Ge₃Te₄ (space group R-3m) | DFT-HSE06 | theoretical band gap 0.00 eV
Li₂TlAlSe₄ (space group I-4), ε_biax = -3% in the (001) plane | MS2 | theoretical band gap 1.90 eV
Mg₅CdS₆ (space group Cm) | DFT-HSE06 | theoretical band gap 3.97 eV
RbNaCaH₄ (space group I4mm) | DFT-PBEsol | theoretical band gap 2.75 eV
MgZn₂S₃ (space group P3m1), external pressure of 2 GPa | HSE12 | theoretical band gap 4.05 eV
HfNbNi (space group Ima2) | SCAN | theoretical band gap 0.00 eV
Cu2VS4 (space group P-42m), +1.6% biaxial strain in the (001) plane | r2SCAN+D3(BJ) | theoretical band gap 0.00 eV
Cs₂ZnGeTe₄ (space group I-42m) | DFT-PBEsol | theoretical band gap 0.51 eV
KSeO2F (space group P21/m), +1.6% uniaxial strain along [100] | GW (G₀W₀@r2SCAN) | theoretical band gap 7.13 eV
SiC (space group Cmmm), ε_biax = +1.6% in the (001) plane | r2SCAN+D3(BJ) | theoretical band gap 0.00 eV [expt.: unstrained SiC (6H, P63mc): band gap = 3.0 eV (300 K, indirect)]
calcite-type GaBO₃, [0001] axis strained uniaxially by -0.8% | HSE06@PBE | theoretical band gap 6.10 eV
La₂S₃ (space group C2/m) | DFT-HSE06 | theoretical band gap 3.00 eV [expt.: La2S3 (phase not stated): band gap = 2.7 eV]
Nb₄Rh₄Ga₂BiSb (space group I-4) | DFT-HSE06 | theoretical band gap 0.99 eV
TiFeCoGa (space group F-43m), on the lattice of TiFeCoAl | DFT-HSE06 | theoretical band gap 1.03 eV
MgCu₂SiSeTe₃ (space group Cm) | r2SCAN+D4 | theoretical band gap 1.08 eV
RbBiSTe (space group R3m) | DSH | theoretical band gap 2.13 eV